Calculated properties

DFT-r2SCAN run on MnAlSi in I4mm, at 600 K finished: wavenumber below which vibrational modes carry 50% of the heat current = 194 cm^-1, wavenumber below which vibrational modes carry 90% of the heat current = 339 cm^-1
r²SCAN+rVV10 and r²SCAN run on tungstenite (tungsten disulphide) in P63/mmc, hexagonal finished: frequency of the strongest Raman-active phonon = 356 cm^-1, strongest Raman peak area as % of total spectral area = 59, scattering efficiency of the strongest Raman-active phonon = 2100 ×10⁻⁹ per cm per sr, combined scattering efficiency of all Raman-active modes = 3500 ×10⁻⁹ per cm per sr, ⟨ε∞⟩ = 10.65; vs observed: WS2 (3R, R3m): electronic permittivity = 6.8 (along c, 77 K, derived from reflectance at 0.83 um, liquid-nitrogen temperature)